When LiEu2Ge3 (Pnnm) is calculated with r2SCAN, the ρλ along the worst axis is 846 ×10⁻¹⁶ Ω m².

We ran r2SCAN+U on Sr2MnMoO6 (P1, triclinic) and found that its theoretical energy band gap is 0.7 eV.

We ran r2SCAN+rVV10 on Cu2NpCl6 (P2_1/c, monoclinic) and found that its minimum Cu–Cl interatomic distance is 2.24 Å and its minimum Np–Cl interatomic distance is 2.61 Å.

When Ti4InPN2 (P-6m2, hexagonal) is calculated with r2SCAN, the principal component of the electric field gradient at the nitrogen site is -0.01 ×10²¹ V/m².

We ran r2SCAN+rVV10 on C15H12ClN3O5 (P2_1, monoclinic) and found that its principal component of the electric field gradient at the chlorine site is 34.4 ×10²¹ V/m², its quadrupole asymmetry parameter for chlorine is 0.13, its magnitude of the Cl quadrupole coupling constant is 67.9 MHz and its highest zero-field quadrupole resonance frequency of the Cl nuclei is 34.0 MHz.

When BaSr(SO4)2 (P-3m1) is calculated with r2SCAN, the ratio of bulk modulus to shear modulus is 2.50, the compressional wave velocity is 4.89 km s⁻¹, the shear-wave speed cs is 2.50 km s⁻¹, the mean acoustic wave velocity is 2.80 km s⁻¹, the TD is 324 K and the κ_min is 0.83 W/m·K.

We ran r2SCAN+rVV10 on LiBa2NpS6 (C2/m, monoclinic) and found that its net spin moment is 0.0 Bohr magnetons per atom.

When Na3Ba2YbBiSb2 (Amm2, orthorhombic) is calculated with r2SCAN+rVV10, the minimum Na–Bi interatomic distance is 3.13 Å, the minimum Na–Sb interatomic distance is 3.14 Å, the minimum Yb–Bi interatomic distance is 3.33 Å and the minimum Ba–Sb interatomic distance is 3.57 Å.

When CaCu3Ga2Sb2O12 (Pn-3, cubic) is calculated with r2SCAN, the absolute value of the spin moment μS at the Cu site (SOC included) is 0.67 μ_B and the net spin magnetic moment including spin–orbit interaction is 2.99 μB per formula unit.

When CaPd2Al (P6_3/mmc, hexagonal) is calculated with r2SCAN, the C11 is 138 GPa, the C12 is 65.2 GPa, the C13 is 38.0 GPa, the C33 is 71.1 GPa and the C44 is 30.8 GPa.

When CsHg2AlS4 (I222, orthorhombic) is calculated with r2SCAN+rVV10, the minimum Al–S interatomic distance is 2.27 Å, the minimum Hg–S interatomic distance is 2.36 Å and the minimum Cs–S interatomic distance is 3.50 Å.

When YPtCuSi2 (I-4m2, tetragonal) is calculated with r2SCAN, the V/N is 16 Å3/atom.